Computed values

Within r2SCAN on r2SCAN+rVV10 geometries, one Ne atom in glassy TiSi2O6 (at one cell's bottleneck, in a ring of 2 Ti, 4 Si and 6 O atoms, centred 1.91 Å from the nearest atom of the undisturbed glass, closest contact Ne to O 2.45 Å) (remark: not checked against measurements; a learned potential made the glass) is found to have a permeation energy barrier ΔE_perm (top of the easiest pathway through the glass, with the free gas as zero) of 0.45 eV.